DFT results

formula, space group, system, functional, remark, A_iso(⁶⁹Ga) [MHz], ⁶⁹Ga anisotropic hyperfine parameter b (A∥ = a + 2b) [MHz]
β-gallium oxide, -, "calcium on the gallium site, charge 0, spin 1/2, on the Ga site with 6 O at a mean 2.00 Å, about C1 symmetry, nucleus: Ga with 6 O at 1.93 to 2.08 Å, 3.51 Å from the atom with the most spin", PBEsol on HSE06 geometries, the isotropic part lacks core polarization, -14.8, 0.34
α-gallium nitride, -, "complex formed by magnesium on the gallium site and iron on the gallium site, charge -1, spin 5/2, about Cs symmetry, nucleus: Ga with 4 N at 1.94 to 1.95 Å, 3.18 Å from the atom with the most spin", DD-PBE0 on HSE06 geometries, the isotropic part lacks core polarization, 7.24, 0.95
corundum (alumina), -, "complex formed by gallium on the aluminum site and gallium on the aluminum site, charge -1, spin 1/2, about C1 symmetry, nucleus: Ga with 6 O at 1.86 to 2.12 Å, part of the defect, 2.85 Å from the atom with the most spin", PBEsol on HSE06 geometries, this charge is never the stable one; the isotropic part lacks core polarization, 91.9, -0.17
zinc-blende gallium arsenide, -, "platinum on the gallium site, charge 0, spin 3/2, about Td symmetry, nucleus: Ga with 4 As at 2.45 to 2.46 Å, 8.01 Å from the atom with the most spin, mean of 12 alike", DD-PBE0 on HSE06 geometries, the ground state is unsure; the isotropic part lacks core polarization, 6.18, 0.63
α-quartz SiO2, P3221, "Ga on Si's site next to Ge on Si's site, charge +1, spin 1, about C1 symmetry, nucleus: Ga with 4 O at 1.73 to 1.95 Å, part of the defect, 1.95 Å from the atom with the most spin", r²SCAN on HSE06 geometries, the isotropic part lacks core polarization; in a test radical the isotropic part was over 25% off the all-electron value, -72.2, 1.12
zinc-blende gallium phosphide, "F4̄3m, #216", "osmium on the gallium site, charge 0, spin 1/2, about C3v symmetry, nucleus: Ga with 4 P at 2.36 Å, 7.78 Å from the atom with the most spin, mean of 3 alike", r²SCAN on HSE06 geometries, the isotropic part lacks core polarization; in a test radical the isotropic part was over 25% off the all-electron value, 23.5, 1.10